First-principles data

Pb at the Si position in FeZr$_6$Si$_2$ (space group P31m, No. 157) (substitution level 1/6) was studied in HSE06 (remark: doubtful: the cells may differ in a second way, such as a distortion that only some of them made, so their differences needn't come from the stated change), where its energy of substitution equals 0.78 eV. Within PBEsol, C at the B position in MoTiB$_4$ (space group P6/mmm, No. 191) (substitution level 1/16) is found to have an energy of substitution of 2.09 eV. Within HSE06, As at the Ge position (4-fold site) in ZnRh$_4$La$_2$Ge$_3$ (space group C222, No. 21) (substitution level 1/9) is found to have an energy of substitution of -0.59 eV. Zn at the Ga position (site 4 of 5) in Ga$_5$InP$_4$As$_2$ (space group Cm, No. 8) (substitution level 1/15) was studied in LDA (remark: doubtful: it includes the strain energy of another functional's geometry), where its energy of substitution equals 0.74 eV. Within HSE06, P substituting for Se (4-fold site) in CuSe (space group Cmcm) (1 in 18) is found to have an energy of substitution of 0.70 eV. Within LDA, S substituting for O (site 3 of 3) in Sr2InSbO6 (space group P21/c) (1 in 24) (remark: doubtful: it includes the strain energy of another functional's geometry) is found to have an energy of substitution of 3.97 eV. Within TM, Si at the Al position (site 6 of 6) in Al$_6$Cu$_3$Co (space group P3m1, No. 156) (substitution level 1/18) (remark: doubtful: it includes the strain energy of another functional's geometry) is found to have an energy of substitution of 0.58 eV. P at the N position (next to 3 Nb and 3 V) in V$_2$Nb$_3$N$_5$ (space group P$\bar{6}$m2, No. 187) (substitution level 1/20) was studied in HSE06, where its energy of substitution equals 2.83 eV. Hf substituting for Ti in MgTiCu4 (space group F-43m) (1 in 4) was studied in TM (remark: doubtful: it includes the strain energy of another functional's geometry), where its energy of substitution equals -0.49 eV. In substituting for Pb (site 4 of 4) in Pb4Sn3Se2Te5 (space group Cm) (1 in 12) was studied in PBEsol, where its energy of substitution equals 0.44 eV. Mo substituting for Nb (site 3 of 5) in Nb14VSn (space group P4/mmm) (1 in 28) was studied in r2SCAN, where its energy of substitution equals -0.10 eV. Hg at the Ga position in SnGaMg$_5$ (space group P4/mmm, No. 123) (substitution level 1/8) was studied in HSE06 (remark: doubtful: it includes the strain energy of another functional's geometry), where its energy of substitution equals -0.25 eV. Within r2SCAN+rVV10, Ni at the Cu position in CuPt$_6$Hf (space group P4/mmm, No. 123) (substitution level 1/4) is found to have an energy of substitution of 0.18 eV. Within SevenNet-l3i5 (machine-learned potential), Li at the Au position (site 1 of 3) in In$_3$Au$_4$MgSr$_2$ (space group C222, No. 21) (substitution level 1/12) is found to have an energy of substitution of 0.03 eV. Cu at the Pd position in Pd$_2$Ca$_5$Ge (space group Fmmm, No. 69) (substitution level 1/8) was studied in PET-OMat-S (machine-learned potential), where its energy of substitution equals 1.25 eV. Ag at the Al position (next to 3 C) in Al$_8$C$_3$N$_4$ (space group R$\bar{3}$m, No. 166) (substitution level 1/24) was studied in r2SCAN, where its energy of substitution equals 5.76 eV. S at the O position (4-fold site) in Ti$_3$La$_4$O$_{12}$ (space group R$\bar{3}$, No. 148) (substitution level 1/24) was studied in r2SCAN+D3(BJ)-ATM (remark: doubtful: it includes the strain energy of another functional's geometry), where its energy of substitution equals 3.72 eV. Zn at the Ga position (site 2 of 3) in AlGa$_5$Sb$_6$ (space group Pmm2, No. 25) (substitution level 1/10) was studied in rVV10 (remark: doubtful: it includes the strain energy of another functional's geometry), where its energy of substitution equals 0.26 eV. Within r2SCAN, Zn at the Mg position in BiPdMg$_2$ (space group P4/mmm, No. 123) (substitution level 1/16) is found to have an energy of substitution of 0.53 eV. Si at the As position in CuPd$_7$As$_2$ (space group I4/mmm, No. 139) (substitution level 1/6) was studied in AM05 (remark: doubtful: it includes the strain energy of another functional's geometry), where its energy of substitution equals -1.07 eV. Zr at the Gd position in cubic Laves phase Ir$_2$Gd (substitution level 1/8) was studied in PET-OMat-S (machine-learned potential), where its energy of substitution equals 0.30 eV. Within LDA, Ag at the Zn position in wurtzite ZnTe (space group P6$_3$mc, No. 186) (substitution level 1/18) is found to have an energy of substitution of 1.24 eV. Ga at the Ge position in La$_{10}$Ge$_3$As$_3$ (space group P$\bar{6}$2m, No. 189) (substitution level 1/6) was studied in PBEsol, where its energy of substitution equals 0.88 eV. W at the Mo position in Al$_3$Mo$_2$V$_2$ (space group R$\bar{3}$m, No. 166) (substitution level 1/8) was studied in LDA (remark: doubtful: it includes the strain energy of another functional's geometry), where its energy of substitution equals 0.26 eV. Sc at the Ti position in Ru$_4$TiGe$_3$ (space group I4/mmm, No. 139) (substitution level 1/4) was studied in vdW-DF3-opt2, where its energy of substitution equals -0.06 eV. Within HSE06, Ga at the Sn position in kesterite SnCu$_2$MgSe$_4$ (substitution level 1/4) is found to have an energy of substitution of 0.04 eV. Ir at the Co position in ZnCoMn$_2$ (space group P4mm, No. 99) (substitution level 1/8) was studied in PBEsol (remark: doubtful), where its energy of substitution equals -0.18 eV. Within PET-OMat-S+D3(BJ) (machine-learned potential), Al at the Ga position (site 3 of 4) in ordered GaP$_{0.125}$As$_{0.875}$ (space group P2, No. 3) (substitution level 1/16) is found to have an energy of substitution of -0.26 eV. Within r2SCAN+SOC, Te at the P position (8-fold site) in HgSr$_2$P$_2$ (space group Cmc2$_1$, No. 36) (substitution level 1/12) (remark: doubtful: it includes the strain energy of another functional's geometry) is found to have an energy of substitution of -0.16 eV. Pd at the Zn position in ZnTi$_2$N MAX phase (substitution level 1/8) was studied in PBEsol, where its energy of substitution equals -0.33 eV. O at the F position (site 1 of 2) in CdBa$_2$Se$_2$F$_2$ (space group P$\bar{4}$m2, No. 115) (substitution level 1/8) was studied in SevenNet-0 (machine-learned potential), where its energy of substitution equals 2.84 eV. Within r2SCAN, N at the O position (site 3 of 3) in Cr$_3$NaO$_8$ (space group C2/m, No. 12) (substitution level 1/24) is found to have an energy of substitution of 4.17 eV.